| formula | symmetry | case | functional | remark | result |
|---|---|---|---|---|---|
| periclase (MgO) | - | complex formed by substitutional Ga on the Mg site and substitutional Ga on the Mg site (GaMg–GaMg), spin-1/2 center with charge +1 and roughly C_2v symmetry | PBEsol on HSE06 geometries | this charge is never the stable one | total gallium spin population 0.30 electrons; total magnesium spin population 0.17 electrons; total oxygen spin population 0.53 electrons |
| wurtzite GaN | P6₃mc, No. 186 | complex formed by substitutional S on the N site and a N vacancy (SN–VN), charge state +1, total spin 1/2, approximate point group C1 | PBEsol on HSE06 geometries | - | total gallium spin population 0.61 electrons; total nitrogen spin population 0.39 electrons; total sulfur spin population 0.00 electrons |
| zinc-blende GaP | F-43m | O on P's site next to Si on Ga's site, charge -1, spin 1/2, about C1 symmetry | DD-PBE0 on HSE06 geometries | this charge is never the stable one | total gallium spin population 0.58 electrons; total oxygen spin population 0.03 electrons; total phosphorus spin population 0.38 electrons; total silicon spin population 0.01 electrons |
| indium gallium zinc oxide (InGaZnO₄) | P2/m, No. 10 | complex formed by substitutional Li on the Zn site and substitutional Li on the Zn site (LiZn–LiZn), Ga/Zn row ordering, q = -1, S = 1/2, near-Cs symmetry | HSE06 | - | total gallium spin population -0.01 electrons; total indium spin population 0.00 electrons; total lithium spin population -0.01 electrons; total oxygen spin population 1.02 electrons; total zinc spin population 0.00 electrons |